{"formula": "fergusonite NbLuO₄", "case": "(1 1 0) slab, d_slab = 9.3 Å", "xc": "DFT-PBEsol", "CBM depth below vacuum [eV]": 2.26}
{"formula": "tetragonal RuCs₄O₄", "sg": "I4/m, no. 87", "case": "(0 0 1) slab, d_slab = 5.9 Å", "xc": "r²SCAN+D3(BJ)-ATM", "remark": "not the ground state", "CBM depth below vacuum [eV]": 1.18}
{"formula": "KNCO", "sg": "R3m", "case": "(11-20) surface, 8.3 Å film", "xc": "DFT-PBEsol", "CBM depth below vacuum [eV]": 1.36}
{"formula": "SnMnS₄", "case": "two-dimensional (2D) nanosheet", "xc": "N12-SX", "CBM depth below vacuum [eV]": 5.85}
{"formula": "rhombohedral AlGa₄As₃Sb₂", "sg": "R3m, no. 160", "case": "(112̄0) slab, d_slab = 8.3 Å", "xc": "DFT (r2SCAN)", "CBM depth below vacuum [eV]": 3.96}
{"formula": "orthorhombic Na₂KP", "sg": "Pmmn, no. 59", "case": "(0 1 0) slab, d_slab = 6.4 Å", "xc": "hybrid DFT (HSE06)", "CBM depth below vacuum [eV]": 2.01}
{"formula": "CdGeO3", "sg": "C2/c", "case": "(001) surface, 5.3 Å film", "xc": "DFT (r2SCAN)", "CBM depth below vacuum [eV]": 4.38}
{"formula": "orthorhombic CdBa₂P₂", "sg": "Cmc2₁, no. 36", "case": "(1 1 0) slab, d_slab = 12.9 Å", "xc": "DFT-PBEsol", "CBM depth below vacuum [eV]": 1.82}
{"formula": "orthorhombic TiZr₂GeO₈", "sg": "Cmmm, no. 65", "case": "(0 1 0) slab, d_slab = 10.0 Å", "xc": "r²SCAN+D3(BJ)", "CBM depth below vacuum [eV]": 5.77}
{"formula": "monoclinic Pt₃S₂Se₂Te₂", "sg": "Cm, no. 8", "case": "(0 1 0) slab, d_slab = 3.8 Å", "xc": "DFT (r2SCAN)", "CBM depth below vacuum [eV]": 4.70}
{"formula": "α-NaSbS₂", "case": "(0 0 1) slab, d_slab = 14.2 Å", "xc": "hybrid DFT (HSE06)", "CBM depth below vacuum [eV]": 3.67}
{"formula": "orthorhombic TaYN₂O", "sg": "Pnma, no. 62", "case": "(0 0 1) slab, d_slab = 11.0 Å", "xc": "DFT-PBEsol", "CBM depth below vacuum [eV]": 3.21}
{"formula": "orthorhombic ZnCd₂S₂Te", "sg": "Imm2, no. 44", "case": "(0 1 0) slab, d_slab = 6.3 Å", "xc": "DFT (r2SCAN)", "CBM depth below vacuum [eV]": 3.92}
{"formula": "monoclinic MgLiCl₂Br", "sg": "P2₁/m, no. 11", "case": "(0 1 0) slab, d_slab = 11.3 Å", "xc": "DFT-PBEsol", "CBM depth below vacuum [eV]": 2.38}
{"formula": "BiSeBr", "case": "neutral Bi-on-Br antisite (BiBr) in a sheet, periodic cell with 36 atoms", "xc": "sX-LDA", "remark": "doubtful", "CBM depth below vacuum [eV]": 5.21}
{"formula": "orthorhombic NiBaF₄", "sg": "Cmc2₁, no. 36", "case": "(0 1 0) slab, d_slab = 14.4 Å", "xc": "DFT-PBEsol", "CBM depth below vacuum [eV]": 5.11}
{"formula": "Bi2Sb2Ga2Te9", "case": "sheet", "xc": "DFT (r2SCAN)", "CBM depth below vacuum [eV]": 4.23}
{"formula": "monoclinic In₂Bi₂Sb₂Te₉", "sg": "C2/m, no. 12", "case": "two-dimensional (2D) nanosheet, 1L", "xc": "r²SCAN+D3(BJ)", "CBM depth below vacuum [eV]": 4.73}
{"formula": "Ba2SeTe", "sg": "P4/mmm", "case": "(110) surface, 16.9 Å film", "xc": "DFT (r2SCAN)", "CBM depth below vacuum [eV]": 2.41}
{"formula": "orthorhombic Ga₂In₃As₃Sb₂", "sg": "Imm2, no. 44", "case": "(1 0 0) slab, d_slab = 4.3 Å", "xc": "hybrid DFT (HSE06)", "CBM depth below vacuum [eV]": 3.78}
{"formula": "orthorhombic Ga₂CuAsSe₂", "sg": "Cmc2₁, no. 36", "case": "(1 0 0) slab, d_slab = 11.9 Å", "xc": "hybrid DFT (HSE06)", "CBM depth below vacuum [eV]": 3.74}
{"formula": "monoclinic Mo₂S₂SeTe", "sg": "Cm, no. 8", "case": "two-dimensional (2D) nanosheet, 1L", "xc": "r²SCAN+D3(BJ)", "remark": "doubtful", "CBM depth below vacuum [eV]": 4.39}
{"formula": "Sc2BiSbO8", "sg": "Cmmm", "case": "(010) surface, 6.9 Å film", "xc": "hybrid DFT (HSE06)", "CBM depth below vacuum [eV]": 5.89}
{"formula": "orthorhombic LiCs₂Sb", "sg": "Cmcm, no. 63", "case": "(0 1 0) slab, d_slab = 21.8 Å", "xc": "DFT-PBEsol", "CBM depth below vacuum [eV]": 2.29}
{"formula": "cubic RhAgRb₂Cl₆", "sg": "Fm3̄m, no. 225", "case": "(1 1 0) slab, d_slab = 10.5 Å", "xc": "hybrid DFT (HSE06)", "CBM depth below vacuum [eV]": 5.36}
{"formula": "Cd4ZnSe2Te3", "sg": "R3m", "case": "(11-20) surface, 4.4 Å film", "xc": "optPBE-vdW", "CBM depth below vacuum [eV]": 3.81}
{"formula": "monoclinic Sb₂S₃", "sg": "P2₁/c, no. 14", "case": "two-dimensional (2D) nanosheet, 2-layer", "xc": "DFT (LDA)", "CBM depth below vacuum [eV]": 4.05}
{"formula": "PtSe2Br2", "sg": "C2/m", "case": "sheet, 3 layers", "xc": "rVV10", "CBM depth below vacuum [eV]": 5.39}
{"formula": "tetragonal CdBaAsF", "sg": "P4/nmm, no. 129", "case": "(1 0 0) slab, d_slab = 8.8 Å", "xc": "WC", "CBM depth below vacuum [eV]": 2.23}
{"formula": "GeP", "case": "As incorporated on the P sublattice (AsP) in a sheet, sublattice concentration 1/18", "xc": "SCAN", "CBM depth below vacuum [eV]": 4.41}
{"formula": "ZrHf₂S₄Se₂", "case": "two-dimensional (2D) nanosheet", "xc": "SCAN", "CBM depth below vacuum [eV]": 5.10}
{"formula": "RbLiRuF6", "sg": "P312", "case": "(11-20) surface, 5.3 Å film", "xc": "hybrid DFT (HSE06)", "remark": "doubtful: the run may have ended in a false, metastable or unconverged electronic or spin state", "CBM depth below vacuum [eV]": 4.97}